Simulation summary

trigonal Sc3Ta2InB8Sb(0001) surface (P3m1); r2SCAN; surface energy γ 0.3 J/m^2
cubic Er3Cu3Sb4 (I-43d); r2SCAN (remark: 4f moments left out); net magnetization 0.0 Bohr magnetons per atom
tetragonal MgBeSi2P4(1 1 0) surface (I-4); r2SCAN; surface energy γ 1.0 J/m^2
K2PtTe3 (C2/m); r2SCAN+rVV10; compression modulus 31 GPa
rhombohedral Y2NF (R-3m); r2SCAN; ρ 5.70 g cm⁻³; E_hull (compound itself excluded from the hull) 275 meV atom⁻¹; cohesive energy per atom 5.67 eV per atom; electronic density of states at the Fermi level N(EF) 0.21 per eV per atom
MgZn2Te3 (I-4m2); r2SCAN+rVV10; ρ 4.99 g cm⁻³; E_hull (compound itself excluded from the hull) 16 meV atom⁻¹; cohesive energy per atom 2.80 eV per atom
tetragonal ordered Sn0.25Ge0.75O2(1 0 1) surface (P-42_1m); r2SCAN; surface energy γ 1.0 J/m^2
Li2ZnGeC6 (P-6m2); r2SCAN; average volume per atom 13 Å³ per atom